At the r²SCAN+SOC level, TlTeS (space group P1, no. 1) shows a mean electron mass of 0.31 m_e.

At the PBEsol level, Mg2Cd4SeTe5 (space group P3m1) shows a mean electron mass of 0.09 m_e.

At the PBEsol level, Na3SeO4H (space group P-43m, no. 215) shows a mean electron mass of 0.93 m_e.

At the PBEsol level, potassium diiodoaurate(I) (space group P6_3/mmc, no. 194) shows a mean electron mass of 0.52 m_e.

At the TM level, AgMgSbO4 (space group I-4, no. 82) shows a mean electron mass of 0.37 m_e.

According to r2SCAN, Cd3HgS3Se (space group R3m) has a mean electron mass of 0.10 m_e.

According to r²SCAN+D3(BJ)+SOC, CuAlSiSe4 (space group I-4, no. 82) (remark: doubtful) has a mean electron mass of 1.05 m_e.

At the mBJ level, Ba2AuP (space group R3m, no. 160) shows a mean electron mass of 0.55 m_e.

At the r²SCAN+D3(BJ)-ATM level, CdSiF6 (space group R-3, no. 148) shows a mean electron mass of 0.60 m_e.

At the r2SCAN level, MgPb2Sn2S5 (space group Imm2, no. 44) (remark: doubtful: the gap is so narrow that the bands may be inverted) shows a mean electron mass of 0.23 m_e.

According to WC, gallium orthoniobate (space group F-43m, no. 216) has a mean electron mass of 3.32 m_e.

According to TASK, K2CdSnCl6 (space group R-3, no. 148) has a mean electron mass of 0.46 m_e.

According to LDA, Lu3CuO6 (space group P-1, no. 2) has a mean electron mass of 1.70 m_e.

At the PBEsol level, Cs2TiF4Cl2 (space group C2/m, no. 12) (remark: doubtful) shows a mean electron mass of 8.08 m_e.

At the HSE06+D3(BJ) level, BaSrTeBr2 (space group P2/m) shows a mean electron mass of 0.52 m_e.

At the BEEF-vdW level, SrGaAs (space group P3m1, no. 156) shows a mean electron mass of 0.36 m_e.

At the PBEsol level, ordered Cs0.5K0.5LiS (space group P4mm, no. 99) shows a mean electron mass of 0.35 m_e.

According to r2SCAN, ordered Mg0.5Zn0.5C2N2S2 (space group I-4, no. 82) (remark: doubtful) has a mean electron mass of 7.98 m_e.

According to r2SCAN, SrSnP2O8 (space group C2/m, no. 12) has a mean electron mass of 0.63 m_e.

At the PBEsol level, HgZn3S2Se2 (space group Pmm2) shows a mean electron mass of 0.08 m_e.

At the BEEF-vdW level, ordered Cd0.25Zn0.75S0.75Te0.25 (space group P3m1, no. 156) (remark: doubtful: the gap is so narrow that the bands may be inverted) shows a mean electron mass of 0.10 m_e.

At the r2SCAN level, Y2SnTe4 (space group C2/m, no. 12) (remark: doubtful) shows a mean electron mass of 0.30 m_e.

According to rVV10, HfZrPtSe6 (space group Cm) (remark: doubtful) has a mean electron mass of 2.14 m_e.

According to r2SCAN, SrCaMgN6C6O6 (space group R3, no. 146) (remark: doubtful) has a mean electron mass of 2.01 m_e.

According to LDA, half-Heusler TaCoSn (space group F-43m, no. 216) has a mean electron mass of 1.20 m_e.

According to r2SCAN, Rb3TeO3F3 (space group R3, no. 146) has a mean electron mass of 0.67 m_e.

At the r2SCAN level, LiNbPtHg (space group F-43m) shows a mean electron mass of 2.35 m_e.

According to r2SCAN, ordered Rb0.5K0.5AgSe (space group P4mm, no. 99) has a mean electron mass of 0.18 m_e.

At the vdW-DF3-opt2 level, ZrSeS4 (space group P2/m, no. 10) shows a mean electron mass of 0.22 m_e.

According to PBEsol, Cs2KMoBr4F2 (space group I4/mmm, no. 139) has a mean electron mass of 1.77 m_e.

According to PBEsol, OsTlCl6 (space group R-3m, no. 166) (remark: doubtful) has a mean electron mass of 1.47 m_e.

At the PBEsol level, GaBP2 (space group Cm, no. 8) shows a mean electron mass of 0.31 m_e.